## Nb3Ru5Ir4 (Pmmm)
MACE-MPA-0 (machine-learned potential) results
compression modulus: 309 GPa

## orthorhombic Fe$_3$Pt$_4$Ga (Pmmm)
DFT-LDA results
average DOS within approximately ±0.2 eV of the Fermi level: 0.682 states/eV per atom
spin polarization near the Fermi level: -39.62 %
largest single-site spin moment (m$_{max}$): 2.845 Bohr magnetons
MCA energy (positive for easy-axis anisotropy): -0.563 meV per atom
magnetocrystalline anisotropy energy density (positive for an easy axis): -6.767 MJ/m³
μ$_{orb}$ of the most magnetic element: 0.066 Bohr magnetons

## CuCaAlSe3 (Cm)
AM05 results
remark: doubtful
directional harmonic mean hole mass ⟨1/m$_h$*⟩⁻¹: 0.823 m_e

## tetragonal Li$_2$ZnGeTe$_4$ (I$\bar{4}$2m)
OFR2 results
computed bandgap energy: 0.66 eV

## Li2MnCl4 (I-42m), +2.4% biaxial strain in the (001) plane
DFT-LDA results
largest single-site spin moment (m$_{max}$): 4.158 Bohr magnetons
MCA energy (positive for easy-axis anisotropy): 0.000 meV per atom
magnetocrystalline anisotropy energy density (positive for an easy axis): -0.003 MJ/m³
μ$_{orb}$ of the most magnetic element: 0.007 Bohr magnetons
strain energy per atom: 0.521 meV per atom
average in-plane stress (tensile positive): 0.243 GPa

## orthorhombic NaKSe (Cmme)
MACE-MPA-0 (machine-learned potential) results
heat of formation: -0.91 eV per atom

## PbGe3Se2Te2 (Fmm2)
HISS results
computed bandgap energy: 0.59 eV

## monoclinic InGa$_3$N$_3$Sb (Cm), under biaxial strain of -1.2% in the (001) plane
SevenNet-l3i5 (machine-learned potential) results
strain energy per atom: 0.829 meV per atom
average in-plane stress (tensile positive): -0.581 GPa

## MgIr2Al2 (Pmmn)
PET-MAD-S 1.6 (machine-learned potential) results
heat of formation: -0.64 eV per atom

## Pd2AuCuSn4 (P-3m1)
hybrid DFT (HSE06) results
average DOS within approximately ±0.2 eV of the Fermi level: 0.306 states/eV per atom

## Ni5Si (Cmmm)
PET-OMat-S (machine-learned potential) results
Hill-averaged shear modulus G$_H$: 81.20 GPa
E$_{Hill}$: 215.6 GPa
Poisson's ratio (Hill): 0.327
longitudinal wave speed c$_L$ in a polycrystal: 6.172 km/s
polycrystalline shear wave velocity: 3.126 km/s
elastic-constant Debye temperature T$_D$: 473.3 K

## orthorhombic InAl$_2$P$_2$As (Imm2)
PET-OMAD-S (machine-learned potential) results
elastic-constant Debye temperature T$_D$: 354.9 K

## tetragonal Li$_3$UO$_4$ (I4/mmm)
DFT (PBEsol) results
lattice parameter a: 4.442 Å
lattice constant c: 8.377 Å
density: 6.486 g cm⁻³
mean distance to the closest neighbouring atom: 2.071 Å

## hexagonal ZrPdGa (P6$_3$/mmc)
DFT (r2SCAN) results
average volume per atom: 17.0 Å³ per atom

## trigonal TaW$_2$S$_2$Se$_4$ (P3m1)
rev-vdW-DF2 results
heat of formation: -0.76 eV per atom

## tetragonal FePt$_3$Cu$_2$ (P4/mmm)
DFT (r2SCAN) results
average DOS within approximately ±0.2 eV of the Fermi level: 0.417 states/eV per atom
spin polarization near the Fermi level: -43.52 %
largest single-site spin moment (m$_{max}$): 3.481 Bohr magnetons

## CoPtAs (P4/nmm)
DFT-LDA results
average DOS within approximately ±0.2 eV of the Fermi level: 0.281 states/eV per atom

## trigonal Ga$_3$B$_3$As$_4$P$_2$ (P3m1)
r²SCAN+D3(BJ) results
remark: doubtful: it includes the strain energy of another functional's geometry
heat of formation: -0.08 eV per atom

## rhombohedral MgAl$_2$SnO$_6$ (R3)
DFT (r2SCAN) results
computed bandgap energy: 4.10 eV

## trigonal BaPtTeS$_6$ (P$\bar{3}$1c)
MS0 results
total energy with respect to the P312-ordered phase: 0.051 meV per atom

## cubic Cs$_4$MoS$_4$ (P$\bar{4}$3m)
HSEsol results
largest single-site spin moment (m$_{max}$): 1.518 Bohr magnetons

## orthorhombic CaInSn$_4$ (Immm), using the SrInSn$_4$ cell parameters
r²SCAN+SOC results
average DOS within approximately ±0.2 eV of the Fermi level: 0.405 states/eV per atom

## monoclinic Li$_4$Pb$_2$S$_5$O (Cm), using the Li$_4$Ge$_2$S$_5$O cell parameters
DFT (PBEsol) results
computed bandgap energy: 0.17 eV

## tetragonal Cu$_3$SbSe$_4$ (I$\bar{4}$2m)
AM05 results
computed bandgap energy: 0.00 eV
experiment: band gap = 0.31 eV (298 K)

## MnFe3Co2Ni2 (Amm2), at 20 GPa
DFT (r2SCAN) results
average DOS within approximately ±0.2 eV of the Fermi level: 0.862 states/eV per atom
spin polarization near the Fermi level: -44.45 %
largest single-site spin moment (m$_{max}$): 2.973 Bohr magnetons

## tetragonal ordered Mg$_{0.2}$Hg$_{0.8}$Se$_{0.4}$Te$_{0.6}$ (I$\bar{4}$m2)
SG4 results
elastic stiffness coefficient c$_{11}$: 66.35 GPa
elastic stiffness coefficient c$_{12}$: 26.38 GPa
elastic stiffness coefficient c$_{13}$: 38.10 GPa
elastic stiffness coefficient c$_{33}$: 51.70 GPa
Poisson's ratio (Hill): 0.370
longitudinal wave speed c$_L$ in a polycrystal: 2.900 km/s

## 4H-GeC (P63mc), -4.5% uniaxial strain along [0001], other dimensions held
DFT-LDA results
average ε$_∞$: 7.771
long-wavelength index of refraction (isotropic average): 2.788
optical birefringence (extraordinary minus ordinary): -0.059

## tetragonal ordered PbSnS$_{0.5}$Se$_{1.5}$ (P4mm)
PET-OMAD-S (machine-learned potential) results
Hill-averaged shear modulus G$_H$: 20.68 GPa
E$_{Hill}$: 54.13 GPa
elastic stiffness coefficient c$_{11}$: 80.40 GPa
elastic stiffness coefficient c$_{12}$: 58.88 GPa
elastic stiffness coefficient c$_{13}$: 7.83 GPa
elastic stiffness coefficient c$_{33}$: 115.2 GPa

## monoclinic C$_{18}$H$_{16}$S$_2$ (P2$_1$/c), 3 GPa
TASK results
computed bandgap energy: 2.90 eV

## orthorhombic FeNi$_5$Pt (Imm2)
BLYP results
total magnetic moment per atom: 0.89 μ_B/atom

## thortveitite-type Sc$_2$Ge$_2$O$_7$
mBJ results
threshold energy for strong absorption (10 per micrometer): 6.263 eV
spectral reflectance at 589 nm: 7.604 %
n(589 nm): 1.762
Im(ñ) at 589 nm: 0.000
n(193 nm): 2.422
Im(ñ) at 193 nm: 0.275
experiment: refractive index = 1.847

## Rb2PuCl6 (P-3m1)
DFT (PBEsol) results
remark: without LO-TO splitting
top zone-centre optical mode: 295 cm^-1